Computed values

| crystal | symmetry | system | method | remark | result |
|---|---|---|---|---|---|
| Hg1 S3 Se3 Zn5 | Pmm2 | V_Se× (site 2 of 3), 24-atom cell | GW (G₀W₀@PBEsol) | - | calculated maximum gap around the Fermi energy 1.645 eV; calculated electronic gap between occupied and empty levels 1.645 eV |
| HgZn7S8 | P3m1 | neutral Zn vacancy (site 2 of 7), 48-atom cell, from the pure elements | r2SCAN meta-GGA | - | E_form 4.2 eV |
| Pt2 S3 Se3 Ta1 | Cm | - | HISS | - | near-Fermi-level density of states (DOS, window half-width ≈ 0.2 eV) 0.336 states/eV per atom |
| Cs4 Li2 Na2 Se1 Te3 | Fmm2 | - | DFT (PBEsol) | - | E_f -1.1 eV per atom |
| Cl6 Cs1 In1 Zn1 | P312 | - | HSE06 hybrid DFT | - | volume 32 Å^3/atom |
| barium orthothiosilicate | Ama2 | V_Ba× (11-fold site), 28-atom cell, from the pure elements | WC | doubtful: it includes the strain energy of another functional's geometry | E_form 7.8 eV |
| NbAu2 | P6/mmm | Zr substituting for Au, 8.33% Zr | DFT (PBEsol) | - | near-Fermi-level density of states (DOS, window half-width ≈ 0.4 eV) 0.628 states/eV per atom |
| Mo1 N1 Zr1 | P4/nmm | (101) slab, 11.8 Å film | r2SCAN meta-GGA | - | near-Fermi-level density of states (DOS, window half-width ≈ 0.2 eV) 0.566 states/eV per atom |
| MgCdS2 | R3m | (11-20) surface, 6.1 Å film | HSE06 hybrid DFT | - | ionization energy 6.6 eV |
| Ag5 Au1 | P-62m | Pd_Ag (next to 9 Ag and 3 Au), 1 in 30 | r2SCAN meta-GGA | - | unit cell dimension a 5.000 angstrom; cell parameter along the c axis 4.781 angstrom; mean dopant–neighbour distance over the 12 closest atoms 2.884 angstrom; volumetric strain based on volume per atom -0.462 % |
| Ni3 Sc2 Si1 | P63/mmc | - | r2SCAN meta-GGA | - | near-Fermi-level density of states (DOS, window half-width ≈ 0.4 eV) 0.561 states/eV per atom |
| Ag1 Sr2 | I4/mcm | (101) slab, 10.5 Å film | v2-sregTM | - | calculated band gap 0.0 eV |